Computed values

Within r2SCAN on r2SCAN+rVV10 geometries, a free-standing (111) film of 6 cation layers cut from monoclinic (P21/c) HfO2 (bare, doped with 1 La for Hf and 1 interstitial H per 49 Å² cell, dopants in the middle layers) (remark: not checked against measurements) is found to have a dissolution energy of hexagonal La2O3 together with H2O (displaced host cations form monoclinic HfO2) of 1.022 eV per La and a magnitude of the doping-induced change in the vacuum-level step of 0.05 eV.